Computed values

At the rev-vdW-DF2 level, H–H bond cleavage (H2* → 2 H*) on Ru(10-15) at a Cp precoverage of 2.4 per nm² (cell cross-section 1.69 nm^2) (remark: the search may have missed a lower arrangement of the layer) shows a H–H distance at the transition state (breaking bond) of 1.10 Å, an imaginary frequency of the transition state (magnitude, rigid slab) of 607 1/cm and a net atomic Bader charges summed over the adsorbate in the transition state of -0.17 e.
According to rev-vdW-DF2, the reaction H2* → 2 H* on Mo(321) precovered with 10.8 O per nm² (1.11 nm² cell) has a H–H distance at the transition state (breaking bond) of 1.19 Å, an imaginary frequency of the transition state (magnitude, rigid slab) of 912 1/cm and a net atomic Bader charges summed over the adsorbate in the transition state of -0.26 e.
At the rev-vdW-DF2 level, the reaction H2* → 2 H* on Mo/Si-terminated tetragonal MoSi2(110) shows a H–H distance at the transition state (breaking bond) of 1.38 Å, an imaginary frequency of the transition state (magnitude, rigid slab) of 779 1/cm, a net atomic Bader charges summed over the adsorbate in the transition state of -0.43 e and a ZPVE correction to the forward barrier height of -0.10 eV.